{"formula": "reaction CO* → C* + O* on Si-terminated Mo3Si(110)", "xc": "rev-vdW-DF2", "remark": "not checked against measurements", "reaction energy for separately adsorbed reactants and products [eV]": 0.68}
{"formula": "rutile TiO2 supercell (16 formula units) with 1 Al and 1 P substituting for Ti atoms", "case": "most stable of the configurations considered, sp. gr. P1, a ≤ b (ideal rutile axes), single domain at 0 K, cell fixed at its stress-free shape and volume", "xc": "r2SCAN+rVV10 with PBEsol's Born charges and ε∞", "remark": "this method missed its lab check; the rutile cell can't hold a distortion that may lower it; the cell is polar, so this may be a frozen ferroelectric's response; undoped rutile TiO2 comes out much too soft", "smallest principal static dielectric constant εs,min": 93.9, "intermediate principal static dielectric constant": 124, "maximum principal static relative permittivity": 178}
{"formula": "InGaZnO4 (IGZO)", "sg": "P2/m", "case": "O_i-Ga_Zn pair, cation-ordered supercell, global-minimum configuration found per charge state", "xc": "r2SCAN", "remark": "the pair may not be bound; not checked against measurements", "ΔV_rel (q = +1, EF = EV) [Å^3]": 12.9, "relaxation volume in charge state +1 with the Fermi level at the conduction band minimum [Å^3]": 16.1, "linear strain dependence of the formation energy under in-plane biaxial tension on (001), defect charge +1, Fermi level pinned at the valence band edge [meV/%]": -17, "dE^f/dε under [100] uniaxial tension, charge state +1, EF = EV [meV/%]": 11}
{"formula": "calcium interstitial in hydrogenated SiCN glass, 39 at.% hydrogen", "case": "defect charge +2, energetically preferred site of each cell, arithmetic mean over cells", "xc": "r2SCAN", "remark": "this method missed its lab check; the glass is a bond-switching model", "minimum interatomic distance to Ca [Å]": 2.38}
{"formula": "Ir(CH2CHCH2)(CH2CHCH)* fragmentation step giving Ir(CH2CHCH2)* + CH2CHCH* on an Ir(111) slab", "xc": "optB88-vdW//rev-vdW-DF2", "remark": "this method puts whole depositions too far uphill", "reaction energy for separately adsorbed reactants and products [eV]": 0.12}
{"formula": "the third transition state in the aqueous cleavage of the Si-N bond of Si(OH)3-NHCH3 (a cluster model of SiCN) by water (helped by H3PO4)", "case": "3 further explicit waters, etchant at 1 mol/L, associative path; at this point: Si-N breaks", "xc": "ωB97M-V/SMD//B3LYP-D4", "Si-N WBO (bond to leaving group)": 0.12, "q_IAO(central Si) [e]": 1.92, "leaving-nitrogen IAO charge [e]": -0.68}
{"formula": "amorphous In-Ga-Zn-O (In:Ga:Zn = 1:1:2)", "case": "O atom (bonded to 1 In, 1 Ga and 2 Zn; 3.54 Å from the defect) at an O vacancy holding one H (charge +1; as H on metal; the missing O was bonded to 2 In and 2 Zn; nearest metals Zn at 1.9 Å, In at 2.1 Å, In at 2.5 Å, Zn at 3.0 Å and Ga at 3.4 Å)", "xc": "r2SCAN", "remark": "not checked against measurements; a learned potential made the glass; without the cell's charged background, about 0.2 eV higher per unit of positive charge; with the core hole its sign may differ", "initial-state contribution to the O 1s binding energy shift from the average over O atoms in the defect-free film [eV]": 0.36, "defect-induced initial-state shift in the O 1s binding energy of the same atom [eV]": 0.14}
{"formula": "an isolated pair of neutral Li and C atoms", "case": "lowest electronic state found, head-on collision, by centre-of-mass energy", "xc": "scalar-relativistic ωB97M-V", "remark": "not checked against measurements", "minimum interatomic separation R_min in a collision at 1 eV [Å]": 1.271, "minimum interatomic separation R_min in a collision at 3 eV [Å]": 1.172, "minimum interatomic separation R_min in a collision at 10 eV [Å]": 0.915, "minimum interatomic separation R_min in a collision at 30 eV [Å]": 0.639, "minimum interatomic separation R_min in a collision at 100 eV [Å]": 0.4189, "minimum interatomic separation R_min in a collision at 300 eV [Å]": 0.2662}
{"formula": "reaction Ni(dmap)2* → Ni(dmap)* + dmap* on Al/Ni-terminated NiAl(110)", "case": "dmap: 1-dimethylamino-2-propoxide", "xc": "RPBE//rev-vdW-DF2", "remark": "the barrier may be far too high, as the path may not begin at the reactant's lowest pose; DFT didn't follow the whole path", "energy barrier for the surface reaction from the adsorbed initial state [eV]": 0.78, "ETS relative to the gas-phase reactant [eV]": 0.49}
{"formula": "gas-phase reaction Al(CH3CH(CH2)CH3)2F → Al(CH3CH(CH2)CH3)(CH3)F + CH3CHCH2", "xc": "transition-state theory on PBE0-D3(BJ) with Lindemann falloff", "remark": "the same calculation in ωB97M-V missed its lab check on main-group rates", "common logarithm of the gas-phase rate coefficient in s⁻¹ at 300 °C, N2 pressure 100 Pa": -0.6}
{"formula": "reaction Ru(EtCp)2* → Ru(cyclo[C(CHCH3)CHCHCHCH])(EtCp)* + H* on Ru(0001) precovered with 1.3 (EtCp) per nm²", "case": "slab area 1.59 × 10⁻¹⁴ cm² per cell", "xc": "r2SCAN+rVV10//rev-vdW-DF2", "remark": "the same calculation in rev-vdW-DF2 missed its lab check on clean surfaces' barriers; any barrier to entering the layer is left out", "ETS relative to the gas-phase reactant [eV]": -0.92}
{"formula": "one helium atom on defect-free free-standing single-layer hexagonal BN", "xc": "transition-state theory on r2SCAN+rVV10", "remark": "not checked against measurements; rough, by a factor of ten or more; no tunnelling", "per-pore rate of crossing the membrane barrier as log₁₀(r/s⁻¹), from the free gas at 25 °C and 1 bar": -151.5, "log₁₀ of the preexponential factor A in s⁻¹ for crossing the membrane, per opening, from gas at 25 °C and 1 bar": 3.7, "per-pore rate of crossing the membrane barrier as log₁₀(r/s⁻¹), from the free gas at 400 °C and 1 bar": -63.5, "log₁₀ of the preexponential factor A in s⁻¹ for crossing the membrane, per opening, from gas at 400 °C and 1 bar": 5.2}
{"formula": "S on the Si site at the (113) twin boundary in C54 TiSi2", "case": "in place of one silicon atom 0.5 Å off the boundary plane, one impurity atom per 0.72 nm², indexed with a < b < c", "xc": "r2SCAN", "remark": "not checked against measurements", "ΔE_seg from a substitutional site in bulk TiSi2 (negative = attractive) [eV]": -0.11}
{"formula": "o-hafnium oxide", "sg": "Pca21", "case": "N_O, charge +2, spin 1/2, on the O site with 3 Hf at a mean 2.10 Å, about C1 symmetry, nucleus: O with 3 Hf at 2.05 to 2.14 Å, 2.54 Å from the atom with the most spin", "xc": "HSE06", "remark": "the electron may be partly the host's own", "integrated p spin density inside the atomic PAW sphere [electrons]": 0.029}
{"formula": "gaseous Cu(OH)2⁺", "case": "triplet, cation of: dihydroxocopper", "xc": "B2GP-PLYP-D3(BJ)//ωB97X-D3(BJ)", "remark": "the singlet is spin-contaminated, so the true gap is probably about twice this", "triplet-to-singlet electronic energy change [eV]": 0.06}
{"formula": "gas-phase dissociation SiMe2(OEt)⁺ → SiMe2⁺ + OEt", "xc": "ωB97M-V//ωB97X-D3(BJ)", "remark": "not checked against measurements; a structure keeps a stray imaginary mode", "dissociation energy (T = 0 K) [eV]": 5.56}
{"formula": "alpha-quartz silica", "sg": "P3221", "case": "C_Si-As_Si pair, charge +1, atom: C with 3 O at 1.28 to 1.29 Å, part of the defect", "xc": "PBEsol ΔSCF on r2SCAN geometries", "remark": "such values missed their lab check; less sure, as charge may have moved towards the hole", "C 1s core-level shift with respect to C_Si in the 0 charge state [eV]": 0.73}
{"formula": "interstitial H in amorphous In-Ga oxide (In:Ga = 1:2)", "case": "mean over sites", "xc": "HSE06", "remark": "a learned potential made the glass; not checked against measurements; leaves out levels buried in the valence band, so may be too shallow; some of its traps are shallow in r2SCAN, and may ionise in a larger cell", "filled Kohn-Sham defect level relative to the conduction band minimum (charge -1, as a hydroxyl beside two trapped electrons) [eV]": -1.29}
{"formula": "dissociative electron capture by (SiF3)2O in the gas phase giving SiF3O + SiF3⁻", "case": "parent molecule: hexafluorodisiloxane", "xc": "CCSD(T)//ωB97X-D3(BJ)", "remark": "not checked against measurements", "minimum energy thermochemically required for the reaction at 0 K [eV]": 4.15}
{"formula": "gaseous Zn(OtBu)2", "case": "name: bis(tert-butoxo)zinc", "xc": "binary-encounter-Bethe (BEB) theory on Hartree-Fock orbitals with an ωB97M-V threshold", "remark": "not checked against measurements", "peak electron-impact total ionization cross section (TICS) [Å²]": 26.2, "peak position of the electron-impact ionization cross section [eV]": 82}
{"formula": "SiHN(CH3)2* ⟶ SiN(CH3)2* + H* at the Si-terminated (011) facet of RhSi (MnP structure type, lattice constants b < a < c)", "xc": "optB88-vdW//rev-vdW-DF2", "remark": "not checked against measurements", "reaction energy for separately adsorbed reactants and products [eV]": 0.36}
{"formula": "WSi2 (tungsten disilicide)", "sg": "I4/mmm", "case": "Li_W, rich conditions defined by equilibrium with the elemental solids or by vacancy formation energies falling to zero, other intermetallic or compound phases disregarded", "xc": "optB86b-vdW on r2SCAN geometries", "remark": "not checked against measurements; may not be converged with the cell's size", "solution energy of Li under W-rich conditions, relative to bulk Li [eV]": 1.99, "solution energy of Li under Si-rich conditions, relative to bulk Li [eV]": 1.07}
{"formula": "H-passivated Si(110)", "case": "reaction Si3H8(g) + H* → SiH3* + Si2H6(g) (exchange with a surface group; the molecule's Si atom gives one of its own H atoms to the leaving group, and takes the surface's) at a surface Si atom, slab model with a 1.25 nm² lateral cell", "xc": "r2SCAN+rVV10", "remark": "not checked against measurements", "binding energy before reaction (negative if bound) [eV]": -0.31, "E_rxn (separated products vs. separated reactants) [eV]": -0.14, "E_rxn with the gaseous product still adsorbed, relative to the separated reactants [eV]": -0.34, "desorption energy E_des (gaseous product) [eV]": 0.20}
{"formula": "amorphous In-Ga-Zn-O (In:Ga:Zn = 2:1:1)", "case": "In atom (neighbours O at 2.06, 2.09, 2.15, 2.22 and 2.57 Å; nearest metal Ga at 3.23 Å; 4.42 Å from the defect) at an O vacancy (charge +1; the missing O was bonded to 3 In and 1 Zn; nearest metals In at 2.0 Å, Zn at 2.1 Å, In at 2.3 Å, In at 2.3 Å and In at 3.7 Å)", "xc": "HSE06 on r2SCAN geometries", "remark": "not checked against measurements; a learned potential made the glass; it may ionize in a larger cell; this method's Ga and In couplings were 30 to 70% too small in two measured radicals; the isotropic part lacks core polarization; this form is never the stable one in HSE06", "A_iso(¹¹⁵In) [MHz]": 352, "¹¹⁵In HFCC (smallest-magnitude principal component) [MHz]": 346, "principal ¹¹⁵In hyperfine coupling constant of intermediate magnitude [MHz]": 346, "¹¹⁵In HFCC (largest-magnitude principal component) [MHz]": 365}